First-principles data

Q: What does a collision-limit estimate on PBE0-D3(BJ) give for the gas-phase reaction SbPhCl2 → SbCl2 + Ph (remark: not checked against measurements)?
A: The log10 of the upper-bound first-order rate constant (s⁻¹) in the high-pressure limit at 200 °C is -11.4, the log10 of the upper-bound first-order rate constant (s⁻¹) in the high-pressure limit at 300 °C is -6.1 and the log10 of the upper-bound first-order rate constant (s⁻¹) in the high-pressure limit at 400 °C is -2.3.

Q: What does a collision-limit estimate on ωB97M(2)//PBE0-D3(BJ) give for the gas-phase reaction AlH2(vinyl) → AlH2 + vinyl (remark: not checked against measurements)?
A: The log10 of the upper-bound first-order rate constant (s⁻¹) in the high-pressure limit at 200 °C is -24.5, the log10 of the upper-bound first-order rate constant (s⁻¹) in the high-pressure limit at 300 °C is -17.1 and the log10 of the upper-bound first-order rate constant (s⁻¹) in the high-pressure limit at 400 °C is -11.9.

Task: estimate the a collision-limit estimate on r²SCAN-D4//PBE0-D3(BJ) result for the gas-phase reaction AlCl2(NMe2) → AlCl2 + NMe2 (remark: not checked against measurements).
Answer: log10 of the upper-bound first-order rate constant (s⁻¹) in the high-pressure limit at 200 °C -19.9, log10 of the upper-bound first-order rate constant (s⁻¹) in the high-pressure limit at 300 °C -13.0 and log10 of the upper-bound first-order rate constant (s⁻¹) in the high-pressure limit at 400 °C -8.2

Q: What does a collision-limit estimate on CCSD(T)//PBE0-D3(BJ) give for the gas-phase reaction AsMe2 → AsMe + Me (remark: not checked against measurements)?
A: The log10 of the upper-bound first-order rate constant (s⁻¹) in the high-pressure limit at 200 °C is -9.6, the log10 of the upper-bound first-order rate constant (s⁻¹) in the high-pressure limit at 300 °C is -4.9 and the log10 of the upper-bound first-order rate constant (s⁻¹) in the high-pressure limit at 400 °C is -1.6.

Task: estimate the a collision-limit estimate on CCSD(T)//PBE0-D3(BJ) result for the gas-phase reaction TiCp2Me2 → TiCp2Me + Me (remark: not checked against measurements).
Answer: log10 of the upper-bound first-order rate constant (s⁻¹) in the high-pressure limit at 200 °C -1.6, log10 of the upper-bound first-order rate constant (s⁻¹) in the high-pressure limit at 300 °C 2.0 and log10 of the upper-bound first-order rate constant (s⁻¹) in the high-pressure limit at 400 °C 4.5

Task: estimate the a collision-limit estimate on ωB97M-V//PBE0-D3(BJ) result for the gas-phase reaction TaCl4(StBu) → TaCl4 + StBu (remark: not checked against measurements).
Answer: log10 of the upper-bound first-order rate constant (s⁻¹) in the high-pressure limit at 200 °C -7.5, log10 of the upper-bound first-order rate constant (s⁻¹) in the high-pressure limit at 300 °C -2.7 and log10 of the upper-bound first-order rate constant (s⁻¹) in the high-pressure limit at 400 °C 0.6

Task: estimate the a collision-limit estimate on ωB97M(2)//PBE0-D3(BJ) result for the gas-phase reaction ZnHF → ZnH + F (remark: not checked against measurements).
Answer: log10 of the upper-bound first-order rate constant (s⁻¹) in the high-pressure limit at 200 °C -42.4, log10 of the upper-bound first-order rate constant (s⁻¹) in the high-pressure limit at 300 °C -32.1 and log10 of the upper-bound first-order rate constant (s⁻¹) in the high-pressure limit at 400 °C -24.8

Q: What does a collision-limit estimate on ωB97M-V//PBE0-D3(BJ) give for the gas-phase reaction RhCp(cod) → Rh(cod) + Cp (cod: 1,5-cyclooctadiene) (remark: not checked against measurements; unsure, as CCSD(T) disagrees)?
A: The log10 of the upper-bound first-order rate constant (s⁻¹) in the high-pressure limit at 200 °C is -22.3, the log10 of the upper-bound first-order rate constant (s⁻¹) in the high-pressure limit at 300 °C is -14.8 and the log10 of the upper-bound first-order rate constant (s⁻¹) in the high-pressure limit at 400 °C is -9.6.

Q: What does a collision-limit estimate on ωB97M-V//PBE0-D3(BJ) give for the gas-phase reaction PbEt → Pb + Et (remark: not checked against measurements; spin-orbit coupling is treated only roughly)?
A: The log10 of the upper-bound first-order rate constant (s⁻¹) in the high-pressure limit at 200 °C is 2.4, the log10 of the upper-bound first-order rate constant (s⁻¹) in the high-pressure limit at 300 °C is 4.7 and the log10 of the upper-bound first-order rate constant (s⁻¹) in the high-pressure limit at 400 °C is 6.3.

Q: What does a collision-limit estimate on PBE0-D3(BJ) give for the gas-phase reaction MoOCl3 → MoOCl2 + Cl (remark: not checked against measurements)?
A: The log10 of the upper-bound first-order rate constant (s⁻¹) in the high-pressure limit at 200 °C is -19.4, the log10 of the upper-bound first-order rate constant (s⁻¹) in the high-pressure limit at 300 °C is -13.1 and the log10 of the upper-bound first-order rate constant (s⁻¹) in the high-pressure limit at 400 °C is -8.7.

Q: What does a collision-limit estimate on r²SCAN-D4//PBE0-D3(BJ) give for the gas-phase reaction Fe(dmbd)(CO)3 → Fe(dmbd)(CO)2 + CO (dmbd: 2,3-dimethylbutadiene) (remark: not checked against measurements; a ground state's spin is unsure)?
A: The log10 of the upper-bound first-order rate constant (s⁻¹) in the high-pressure limit at 200 °C is -5.2, the log10 of the upper-bound first-order rate constant (s⁻¹) in the high-pressure limit at 300 °C is -0.9 and the log10 of the upper-bound first-order rate constant (s⁻¹) in the high-pressure limit at 400 °C is 2.1.

Task: estimate the a collision-limit estimate on PBE0-D3(BJ) result for the gas-phase reaction Hf(NMe2)(OH)3 → Hf(NMe2)(OH)2 + OH (remark: not checked against measurements).
Answer: log10 of the upper-bound first-order rate constant (s⁻¹) in the high-pressure limit at 200 °C -40.5, log10 of the upper-bound first-order rate constant (s⁻¹) in the high-pressure limit at 300 °C -30.5 and log10 of the upper-bound first-order rate constant (s⁻¹) in the high-pressure limit at 400 °C -23.5

Task: estimate the a collision-limit estimate on PBE0-D3(BJ) result for the gas-phase reaction Sr(nacnac)2 → Sr(nacnac) + nacnac (nacnac: N,N'-dimethyl-2,4-pentanediiminato) (remark: not checked against measurements).
Answer: log10 of the upper-bound first-order rate constant (s⁻¹) in the high-pressure limit at 200 °C -21.1, log10 of the upper-bound first-order rate constant (s⁻¹) in the high-pressure limit at 300 °C -13.8 and log10 of the upper-bound first-order rate constant (s⁻¹) in the high-pressure limit at 400 °C -8.7

Q: What does a collision-limit estimate on PBE0-D3(BJ) give for the gas-phase reaction Ru(acnac)2 → Ru(acnac) + acnac (acnac: 4-methylamino-3-penten-2-onato) (remark: not checked against measurements)?
A: The log10 of the upper-bound first-order rate constant (s⁻¹) in the high-pressure limit at 200 °C is -26.2, the log10 of the upper-bound first-order rate constant (s⁻¹) in the high-pressure limit at 300 °C is -17.8 and the log10 of the upper-bound first-order rate constant (s⁻¹) in the high-pressure limit at 400 °C is -12.0.

Q: What does a collision-limit estimate on CCSD(T)//PBE0-D3(BJ) give for the gas-phase reaction MoO2(OEt)2 → MoO2(OEt) + OEt (remark: not checked against measurements)?
A: The log10 of the upper-bound first-order rate constant (s⁻¹) in the high-pressure limit at 200 °C is -24.5, the log10 of the upper-bound first-order rate constant (s⁻¹) in the high-pressure limit at 300 °C is -16.6 and the log10 of the upper-bound first-order rate constant (s⁻¹) in the high-pressure limit at 400 °C is -11.1.

Task: estimate the a collision-limit estimate on r²SCAN-D4//PBE0-D3(BJ) result for the gas-phase reaction SH2 → SH + H (remark: not checked against measurements).
Answer: log10 of the upper-bound first-order rate constant (s⁻¹) in the high-pressure limit at 200 °C -25.0, log10 of the upper-bound first-order rate constant (s⁻¹) in the high-pressure limit at 300 °C -17.8 and log10 of the upper-bound first-order rate constant (s⁻¹) in the high-pressure limit at 400 °C -12.7

Q: What does a collision-limit estimate on r²SCAN-D4//PBE0-D3(BJ) give for the gas-phase reaction AsPh3 → AsPh2 + Ph (remark: not checked against measurements)?
A: The log10 of the upper-bound first-order rate constant (s⁻¹) in the high-pressure limit at 200 °C is -10.2, the log10 of the upper-bound first-order rate constant (s⁻¹) in the high-pressure limit at 300 °C is -4.8 and the log10 of the upper-bound first-order rate constant (s⁻¹) in the high-pressure limit at 400 °C is -1.0.

Q: What does a collision-limit estimate on PBE0-D3(BJ) give for the gas-phase reaction SrCp2 → SrCp + Cp (remark: not checked against measurements)?
A: The log10 of the upper-bound first-order rate constant (s⁻¹) in the high-pressure limit at 200 °C is -21.2, the log10 of the upper-bound first-order rate constant (s⁻¹) in the high-pressure limit at 300 °C is -14.2 and the log10 of the upper-bound first-order rate constant (s⁻¹) in the high-pressure limit at 400 °C is -9.3.

Q: What does a collision-limit estimate on r²SCAN-D4//PBE0-D3(BJ) give for the gas-phase reaction Ti(NH2)(OMe)3 → Ti(NH2)(OMe)2 + OMe (remark: not checked against measurements)?
A: The log10 of the upper-bound first-order rate constant (s⁻¹) in the high-pressure limit at 200 °C is -24.7, the log10 of the upper-bound first-order rate constant (s⁻¹) in the high-pressure limit at 300 °C is -17.1 and the log10 of the upper-bound first-order rate constant (s⁻¹) in the high-pressure limit at 400 °C is -11.7.

Q: What does a collision-limit estimate on CCSD(T)//PBE0-D3(BJ) give for the gas-phase reaction TaI → Ta + I (remark: not checked against measurements; spin-orbit coupling is treated only roughly; a ground state's spin is unsure)?
A: The log10 of the upper-bound first-order rate constant (s⁻¹) in the high-pressure limit at 200 °C is -13.4, the log10 of the upper-bound first-order rate constant (s⁻¹) in the high-pressure limit at 300 °C is -8.5 and the log10 of the upper-bound first-order rate constant (s⁻¹) in the high-pressure limit at 400 °C is -5.2.

Q: What does a collision-limit estimate on PBE0-D3(BJ) give for the gas-phase reaction CBr → C + Br (remark: not checked against measurements)?
A: The log10 of the upper-bound first-order rate constant (s⁻¹) in the high-pressure limit at 200 °C is -23.0, the log10 of the upper-bound first-order rate constant (s⁻¹) in the high-pressure limit at 300 °C is -16.3 and the log10 of the upper-bound first-order rate constant (s⁻¹) in the high-pressure limit at 400 °C is -11.7.

Task: estimate the a collision-limit estimate on ωB97M-V//PBE0-D3(BJ) result for the gas-phase reaction Si(CH2tBu)(NMe2)3 → Si(NMe2)3 + CH2tBu (remark: not checked against measurements).
Answer: log10 of the upper-bound first-order rate constant (s⁻¹) in the high-pressure limit at 200 °C -19.9, log10 of the upper-bound first-order rate constant (s⁻¹) in the high-pressure limit at 300 °C -12.6 and log10 of the upper-bound first-order rate constant (s⁻¹) in the high-pressure limit at 400 °C -7.5

Q: What does a collision-limit estimate on ωB97M(2)//PBE0-D3(BJ) give for the gas-phase reaction NbMeF4 → NbF4 + Me (remark: not checked against measurements)?
A: The log10 of the upper-bound first-order rate constant (s⁻¹) in the high-pressure limit at 200 °C is -7.7, the log10 of the upper-bound first-order rate constant (s⁻¹) in the high-pressure limit at 300 °C is -3.2 and the log10 of the upper-bound first-order rate constant (s⁻¹) in the high-pressure limit at 400 °C is 0.0.

Q: What does a collision-limit estimate on CCSD(T)//PBE0-D3(BJ) give for the gas-phase reaction InCl2I → InClI + Cl (remark: not checked against measurements)?
A: The log10 of the upper-bound first-order rate constant (s⁻¹) in the high-pressure limit at 200 °C is -21.4, the log10 of the upper-bound first-order rate constant (s⁻¹) in the high-pressure limit at 300 °C is -14.7 and the log10 of the upper-bound first-order rate constant (s⁻¹) in the high-pressure limit at 400 °C is -9.9.

Q: What does a collision-limit estimate on r²SCAN-D4//PBE0-D3(BJ) give for the gas-phase reaction [Ge(NMe2)2]2 → 2 Ge(NMe2)2 (remark: not checked against measurements; at the collision or kT/h limit)?
A: The log10 of the upper-bound first-order rate constant (s⁻¹) in the high-pressure limit at 400 °C is 13.1.

Task: estimate the a collision-limit estimate on PBE0-D3(BJ) result for the gas-phase reaction [WF5]2 → 2 WF5 (remark: not checked against measurements; a ground state's spin is unsure).
Answer: log10 of the upper-bound first-order rate constant (s⁻¹) in the high-pressure limit at 200 °C 6.5, log10 of the upper-bound first-order rate constant (s⁻¹) in the high-pressure limit at 300 °C 8.9 and log10 of the upper-bound first-order rate constant (s⁻¹) in the high-pressure limit at 400 °C 10.5

Task: estimate the a collision-limit estimate on ωB97M-V//PBE0-D3(BJ) result for the gas-phase reaction PHMe2 → PMe2 + H (remark: not checked against measurements).
Answer: log10 of the upper-bound first-order rate constant (s⁻¹) in the high-pressure limit at 200 °C -20.4, log10 of the upper-bound first-order rate constant (s⁻¹) in the high-pressure limit at 300 °C -14.0 and log10 of the upper-bound first-order rate constant (s⁻¹) in the high-pressure limit at 400 °C -9.4

Task: estimate the a collision-limit estimate on ωB97M(2)//PBE0-D3(BJ) result for the gas-phase reaction LaBr2 → LaBr + Br (remark: not checked against measurements; a ground state's spin is unsure).
Answer: log10 of the upper-bound first-order rate constant (s⁻¹) in the high-pressure limit at 200 °C -33.6, log10 of the upper-bound first-order rate constant (s⁻¹) in the high-pressure limit at 300 °C -25.0 and log10 of the upper-bound first-order rate constant (s⁻¹) in the high-pressure limit at 400 °C -19.0

Q: What does a collision-limit estimate on ωB97M-V//PBE0-D3(BJ) give for the gas-phase reaction Si(iPr)F3 → SiF3 + iPr (remark: not checked against measurements)?
A: The log10 of the upper-bound first-order rate constant (s⁻¹) in the high-pressure limit at 200 °C is -24.2, the log10 of the upper-bound first-order rate constant (s⁻¹) in the high-pressure limit at 300 °C is -16.5 and the log10 of the upper-bound first-order rate constant (s⁻¹) in the high-pressure limit at 400 °C is -11.1.

Q: What does a collision-limit estimate on r²SCAN-D4//PBE0-D3(BJ) give for the gas-phase reaction WO2(OMe)2 → WO2(OMe) + OMe (remark: not checked against measurements)?
A: The log10 of the upper-bound first-order rate constant (s⁻¹) in the high-pressure limit at 200 °C is -28.5, the log10 of the upper-bound first-order rate constant (s⁻¹) in the high-pressure limit at 300 °C is -20.1 and the log10 of the upper-bound first-order rate constant (s⁻¹) in the high-pressure limit at 400 °C is -14.3.

Q: What does a collision-limit estimate on ωB97M(2)//PBE0-D3(BJ) give for the gas-phase reaction SbH2(OSiMe3) → SbH2 + OSiMe3 (remark: not checked against measurements)?
A: The log10 of the upper-bound first-order rate constant (s⁻¹) in the high-pressure limit at 200 °C is -19.3, the log10 of the upper-bound first-order rate constant (s⁻¹) in the high-pressure limit at 300 °C is -12.7 and the log10 of the upper-bound first-order rate constant (s⁻¹) in the high-pressure limit at 400 °C is -8.1.

Q: What does a collision-limit estimate on CCSD(T)//PBE0-D3(BJ) give for the gas-phase reaction SiMe3(OtBu) → SiMe3 + OtBu (remark: not checked against measurements)?
A: The log10 of the upper-bound first-order rate constant (s⁻¹) in the high-pressure limit at 200 °C is -35.2, the log10 of the upper-bound first-order rate constant (s⁻¹) in the high-pressure limit at 300 °C is -25.6 and the log10 of the upper-bound first-order rate constant (s⁻¹) in the high-pressure limit at 400 °C is -18.9.